crystal & space group & case & functional & remark & result & measured \\
\hline
Ca3La3Sn2 & Pmmm & - & optB88-vdW & - & density of states within about 0.2 eV of the Fermi level 0.974 states/eV per atom; shear modulus (Hill average) 20.31 GPa; Young's modulus (Hill average) 50.94 GPa & - \\
MnO & I-4m2 & +0.75% biaxial strain in the (001) plane & PBE+U & - & largest spin moment on one atom 4.428 μB & unstrained MnO (Fm-3m): ordered moment 4.79 μB (for Mn) \\
geikielite (MgO3Ti) & - & - & GW (G0W0@PBE) & - & calculated band gap 5.68 eV & band gap 3.7 eV (geikielite) \\
AgAl & P6_3/mmc & - & DFT-PBEsol & - & density 6.891 g/cm³; mean distance to the nearest neighbour 2.770 Å; lattice constant a 2.923 Å; lattice constant c 8.786 Å; mean distance from the Ag site to its 12 nearest neighbours 2.846 Å & - \\
WO2Cl & P4/mmm & - & PBE+U & - & calculated band gap 0.00 eV & - \\
L12 PbPt3 & Pm-3m & - & DFT-PBEsol & - & bulk modulus 207 GPa & - \\
GeO8Si2Sn & Imm2 & uniaxial strain ε = +1% along [010] & DFT-PBEsol & - & electron effective mass 0.30 electron masses & - \\
GaAlP2 & R3m & +3.6% biaxial strain in the (0001) plane, other dimensions held & DFT (LDA) & - & energy relative to the unstrained cell 33.05 meV/atom; mean in-plane stress, positive in tension 6.836 GPa & - \\
GeHfO8Zr2 & P1 & uniaxial strain ε = +1.5% along [100] & HSE06@PBE & - & calculated band gap 5.70 eV & - \\
3C-CSi & F-43m & under biaxial strain of -3% in the (111) plane & DFT-PBEsol & - & calculated band gap 1.03 eV & unstrained CSi (3C, F-43m): band gap 2.3 eV (indirect) \\
Ba2O6RuTi & Fm-3m & initialized in the I4/m phase & DFT-PBEsol & doubtful & magnetic moment 0.20 μB per atom & - \\
B-O5Ta2 & - & - & DFT (r2SCAN) & - & hole mass (harmonic mean over directions) 3.910 m_e & - \\
C5SiSn6 & Cm & - & DFT-PBEsol & - & volume 18.1 Å³ per atom & - \\
Nb3CrO8 & Immm & - & DFT-PBE & - & volume 11.5 Å³ per atom & - \\
CrN2Zr & P-6m2 & lattice fixed to that of ZrMoN2 & PW91 & doubtful & density of states within about 0.2 eV of the Fermi level 0.461 states/eV per atom; mean Fermi velocity 1.613 10⁵ m/s & - \\
B2CdHfO6 & R-3 & under 6 GPa pressure & hybrid DFT (HSE06) & - & calculated band gap 6.12 eV & - \\